First-principles data

When cubic ZnPtSn in F-43m, cubic is calculated with GGA-PBEsol, the C44 is 28.64 GPa, the direction-averaged Drude plasma frequency is 7.951 eV, the direction-averaged ρλ is 8.736 10⁻¹⁶ Ω m², the Poisson's ratio (Hill) is 0.409, the longitudinal wave velocity of the polycrystalline aggregate is 3.754 km s⁻¹ and the S-wave velocity of the polycrystalline material is 1.475 km s⁻¹.